1. Hf2 Ir1 Pd1 Si2 (space group P2$_1$/c, no. 14), superlattice with a 2 + 2 repeat: PET-OMAD-S (machine-learned potential) shear modulus (Hill average) 95.37 GPa, Young's modulus (Hill average) 244.0 GPa, Poisson's ratio (Hill average) 0.279, longitudinal speed of sound in a polycrystal 4.969 km/s, transverse speed of sound in a polycrystal 2.749 km/s, elastic Debye temperature 364.9 K
2. Cu2 Ga2 Hf1 Zr1 (space group P$\bar{3}$m1, no. 164), superlattice with a 1 + 1 repeat: MACE-MPA-0 (machine-learned potential) shear modulus (Hill average) 70.76 GPa, Young's modulus (Hill average) 176.2 GPa, highest zone-centre vibration of the computed cell 230.4 cm⁻¹, Poisson's ratio (Hill average) 0.245, longitudinal speed of sound in a polycrystal 4.813 km/s, transverse speed of sound in a polycrystal 2.796 km/s
3. Fe3 Hf4 Ir1 (space group P4/mmm, no. 123): PET-OMat-S (machine-learned potential) shear modulus (Hill average) 66.00 GPa, Young's modulus (Hill average) 175.3 GPa, elastic constant C11 251.9 GPa, elastic constant C12 120.1 GPa, elastic constant C13 130.2 GPa, elastic constant C33 266.6 GPa
4. Cs3RbSn4Sb4 (space group Cm): MACE-MPA-0 (machine-learned potential) shear modulus (Hill average) 9.87 GPa, Young's modulus (Hill average) 25.07 GPa, highest zone-centre vibration of the computed cell 141.3 cm⁻¹, Poisson's ratio (Hill average) 0.270, longitudinal speed of sound in a polycrystal 2.526 km/s, transverse speed of sound in a polycrystal 1.419 km/s
5. Cu3FeS4 (space group P-43m): SevenNet-l3i5 (machine-learned potential) shear modulus (Hill average) 11.38 GPa, Young's modulus (Hill average) 30.69 GPa, elastic constant C11 52.08 GPa, elastic constant C12 24.39 GPa, elastic constant C44 9.98 GPa, highest zone-centre vibration of the computed cell 391.3 cm⁻¹
6. MgLa2N2 (space group I4/mmm): PET-OMAD-S (machine-learned potential) shear modulus (Hill average) 26.15 GPa, Young's modulus (Hill average) 70.89 GPa, elastic constant C11 130.4 GPa, elastic constant C12 83.66 GPa, elastic constant C13 48.30 GPa, elastic constant C33 121.8 GPa
7. As2 Co2 Ti1 (space group P$\bar{3}$m1, no. 164): SevenNet-l3i5 (machine-learned potential) shear modulus (Hill average) 29.40 GPa, Young's modulus (Hill average) 81.51 GPa, elastic constant C11 199.1 GPa, elastic constant C12 132.6 GPa, elastic constant C13 70.07 GPa, elastic constant C33 158.3 GPa
8. Mo1 O8 Sn2 W1 (space group Imm2, no. 44), superlattice with a 1 + 1 repeat: CHGNet 0.3.0 (machine-learned potential) shear modulus (Hill average) 45.99 GPa, Young's modulus (Hill average) 125.0 GPa, highest zone-centre vibration of the computed cell 676.8 cm⁻¹, Poisson's ratio (Hill average) 0.359, longitudinal speed of sound in a polycrystal 5.432 km/s, transverse speed of sound in a polycrystal 2.550 km/s
9. MoFePt2 (space group P4/mmm): EAM (force field) shear modulus (Hill average) 48.67 GPa, Young's modulus (Hill average) 135.1 GPa, elastic constant C11 317.0 GPa, elastic constant C12 127.9 GPa, elastic constant C13 182.5 GPa, elastic constant C33 209.3 GPa
10. Cs1 Ga1 K1 Pb2 Tl1 (space group Pmm2, no. 25), superlattice with a 1 + 1 repeat: PET-OMat-S (machine-learned potential) shear modulus (Hill average) 6.69 GPa, Young's modulus (Hill average) 17.41 GPa, highest zone-centre vibration of the computed cell 106.9 cm⁻¹, Poisson's ratio (Hill average) 0.301, longitudinal speed of sound in a polycrystal 1.962 km/s, transverse speed of sound in a polycrystal 1.047 km/s
11. N1 Y3 Zn1 (space group Pm$\bar{3}$m, no. 221): PET-MAD-S 1.6 (machine-learned potential) shear modulus (Hill average) 53.48 GPa, Young's modulus (Hill average) 130.2 GPa, elastic constant C11 151.5 GPa, elastic constant C12 39.58 GPa, elastic constant C44 51.87 GPa, highest zone-centre vibration of the computed cell 381.6 cm⁻¹
12. Ag1 Co4 Cu1 (space group P4/mmm, no. 123), superlattice with a 1 + 1 repeat: SevenNet-0 (machine-learned potential) (remark: doubtful: it relaxed to a cell whose proportions differ from the given one's by over 8%) shear modulus (Hill average) 51.75 GPa, Young's modulus (Hill average) 142.2 GPa, Poisson's ratio (Hill average) 0.374, longitudinal speed of sound in a polycrystal 5.282 km/s, transverse speed of sound in a polycrystal 2.367 km/s, elastic Debye temperature 345.3 K
13. Ge1 Se1 Sn1 Te1 (space group R3m, no. 160): MACE-MPA-0 (machine-learned potential) shear modulus (Hill average) 13.57 GPa, Young's modulus (Hill average) 35.12 GPa, elastic constant C11 64.09 GPa, elastic constant C12 20.16 GPa, elastic constant C13 22.01 GPa, elastic constant C33 26.05 GPa
14. Ba1 Ge2 Ni2 Si2 Sr1 Zn2 (space group C222, no. 21), superlattice with a 1 + 1 repeat: PET-OMat-S (machine-learned potential) shear modulus (Hill average) 36.11 GPa, Young's modulus (Hill average) 92.01 GPa, highest zone-centre vibration of the computed cell 327.5 cm⁻¹, Poisson's ratio (Hill average) 0.274, longitudinal speed of sound in a polycrystal 4.457 km/s, transverse speed of sound in a polycrystal 2.486 km/s
15. Al2 Co1 Fe2 Ga2 (space group Fmmm, no. 69), superlattice with a 1 + 1 repeat: PET-OMat-S (machine-learned potential) shear modulus (Hill average) 93.92 GPa, Young's modulus (Hill average) 232.3 GPa, highest zone-centre vibration of the computed cell 383.6 cm⁻¹, Poisson's ratio (Hill average) 0.237, longitudinal speed of sound in a polycrystal 6.452 km/s, transverse speed of sound in a polycrystal 3.789 km/s
16. Cu1 In1 S1 Se1 (space group Pm, no. 6), superlattice with a 2 + 2 repeat: PET-MAD-S 1.6 (machine-learned potential) shear modulus (Hill average) 22.91 GPa, Young's modulus (Hill average) 61.39 GPa, Poisson's ratio (Hill average) 0.340, longitudinal speed of sound in a polycrystal 4.234 km/s, transverse speed of sound in a polycrystal 2.085 km/s, elastic Debye temperature 245.8 K